unsupported (111) nanosheet comprising 5 cationic layers of orthorhombic Pca21-ZrO₂, c as the polar axis, biaxial strain of +1.5%, OH⁻/H⁺ adsorbed on the positive/negative polar surfaces, 1 each per 47 Å² by r2SCAN+rVV10 (remark: not checked against measurements) => spacing between cation layers 1 and 2 (counted from the polarization's positive face) 2.946 Å, spacing between cation layers 2 and 3 (counted from the polarization's positive face) 2.921 Å, spacing between cation layers 3 and 4 (counted from the polarization's positive face) 2.932 Å, spacing between cation layers 4 and 5 (counted from the polarization's positive face) 2.917 Å
slab model of the monoclinic HfO₂ (001) surface (P21/c, free-standing, 6 cation layers), after adsorption of 2 H₂O per 26 Å² on each of the two surfaces by r2SCAN+rVV10 (remark: not checked against measurements) => spacing between cation layers 1 and 2 (counted from the surface, mean of both faces) 2.615 Å, spacing between cation layers 2 and 3 (counted from the surface, mean of both faces) 2.591 Å, spacing between cation layers 3 and 4 (counted from the surface, mean of both faces) 2.594 Å
isolated slab with 5 metal-atom layers built from bulk P42/nmc Hf₀.₅Zr₀.₅O₂ in the (101) orientation, indexed with a = 3.6 Å, b = 3.6 Å, c = 5.2 Å, alternating Hf/Zr layers, coverage of 3 HCl per 45 Å² surface cell on each side by r2SCAN+rVV10 (remark: not checked against measurements; it may have no barrier to the lower form; sensitive to the arrangement of H; only metastable) => spacing between cation layers 1 and 2 (counted from the face with the higher vacuum level) 3.042 Å, spacing between cation layers 2 and 3 (counted from the face with the higher vacuum level) 2.982 Å, spacing between cation layers 3 and 4 (counted from the face with the higher vacuum level) 2.991 Å, spacing between cation layers 4 and 5 (counted from the face with the higher vacuum level) 3.028 Å